Simulation summary

trigonal VWTiC3 (P3m1) was studied in r2SCAN+rVV10, where its enthalpy of formation equals -0.54 eV/atom. CoNi2Pd (R-3m) was studied in rev-vdW-DF2 (remark: doubtful: it includes the strain energy of another functional's geometry), where its enthalpy of formation equals 0.06 eV/atom. monoclinic WMoMg2Se8 (C2) was studied in r2SCAN+rVV10, where its enthalpy of formation equals -0.55 eV/atom. orthorhombic Ag2LuLaO2 (Imma) was studied in optB88-vdW, where its enthalpy of formation equals -2.15 eV/atom. orthorhombic GePb3C3Sn (Pmm2) was studied in rVV10, where its enthalpy of formation equals 1.11 eV/atom. As measured, TiSe (phase not stated) has a formation enthalpy of -222 kJ/mol (298.15 K, provisional value, uncertainty 42 kJ/mol, phase homogeneity range uncertain, calorimetry). Within BEEF-vdW, orthorhombic TiSe (Pnma) is found to have an enthalpy of formation of -1.06 eV/atom. tetragonal CdZnZrLa (I4/mmm) was studied in DFT-r2SCAN, where its enthalpy of formation equals -0.20 eV/atom. monoclinic PbSnGe7Si (Cm) was studied in optPBE-vdW, where its enthalpy of formation equals 0.11 eV/atom. orthorhombic SbO2At (Cmcm) was studied in DFT (LDA) (remark: doubtful: it includes the strain energy of another functional's geometry), where its enthalpy of formation equals -1.09 eV/atom. orthorhombic BeKN (Cmce) was studied in DFT (LDA) (remark: doubtful: it includes the strain energy of another functional's geometry), where its enthalpy of formation equals -0.73 eV/atom. Within r2SCAN+rVV10, CsK2Ag3C6 (C2/m) (remark: doubtful: it includes the strain energy of another functional's geometry) is found to have an enthalpy of formation of 0.34 eV/atom. Within vdW-DF3-opt1, LaZnGa3 (I4mm) is found to have an enthalpy of formation of -0.55 eV/atom. Within PET-OMat-S (machine-learned potential), Au6LiAg (Cmmm) is found to have an enthalpy of formation of -0.22 eV/atom. Within MS2, trigonal Zn3HgSTe3 (P3m1) (remark: doubtful: it includes the strain energy of another functional's geometry) is found to have an enthalpy of formation of -0.35 eV/atom. Within PET-OMat-S (machine-learned potential), orthorhombic AlCuCoTa (Pmm2) is found to have an enthalpy of formation of -0.06 eV/atom. BaCa2Y (P4/mmm) was studied in DFT-PBEsol, where its enthalpy of formation equals 0.11 eV/atom. tetragonal MnHf4 (I4/m) was studied in vdW-DF-cx (remark: doubtful: it includes the strain energy of another functional's geometry), where its enthalpy of formation equals -0.05 eV/atom. Within DFT (LDA), cubic Pd4Sc3Li (Im-3m) is found to have an enthalpy of formation of -0.80 eV/atom. Experiment gives OsSi2 (Cmce) a formation enthalpy of -0.3963 eV/atom. cubic OsSi2 (Fm-3m) was studied in RPA@PBEsol (remark: doubtful: it includes the strain energy of another functional's geometry), where its enthalpy of formation equals 0.00 eV/atom. monoclinic Rb2TeS2F4 (C2/m) was studied in r2SCAN+D4, where its enthalpy of formation equals -1.84 eV/atom. Within DFT (LDA), trigonal Al2In4PAs5 (P3m1) is found to have an enthalpy of formation of -0.27 eV/atom. Within PET-OMAD-S (machine-learned potential), CsInS2 (I-4m2) is found to have an enthalpy of formation of -0.95 eV/atom. tetragonal Al3AgNi2 (P4/mmm) was studied in DFT-r2SCAN, where its enthalpy of formation equals -0.46 eV/atom. tetragonal Zn4Cu6VTa (I4/mmm) was studied in SCAN (remark: doubtful: it includes the strain energy of another functional's geometry), where its enthalpy of formation equals -0.04 eV/atom. LaYAl2In2 (P-3m1) was studied in DFT-r2SCAN, where its enthalpy of formation equals -0.56 eV/atom. tetragonal FeCu2Br4 (I-42m) was studied in DFT (LDA), where its enthalpy of formation equals -0.59 eV/atom. Mg3HgSe4 (R-3m) was studied in PET-OMAD-S (machine-learned potential), where its enthalpy of formation equals -0.93 eV/atom. tetragonal Rh4Zr4ZnMg3 (I4mm) was studied in MACE-MPA-0 (machine-learned potential), where its enthalpy of formation equals -0.54 eV/atom. Within HSE06+D3(BJ), trigonal Zr4HfS3Se7 (P3m1) is found to have an enthalpy of formation of -1.64 eV/atom. tetragonal Cs2SI4Br2 (I4/mmm) was studied in WC (remark: doubtful: it includes the strain energy of another functional's geometry), where its enthalpy of formation equals -0.90 eV/atom. orthorhombic PdV4 (Fmmm) was studied in PET-OMat-S (machine-learned potential), where its enthalpy of formation equals -0.09 eV/atom. Within DFT-PBEsol, tetragonal MgBa2Se2Cl2 (I4/mmm) is found to have an enthalpy of formation of -1.98 eV/atom.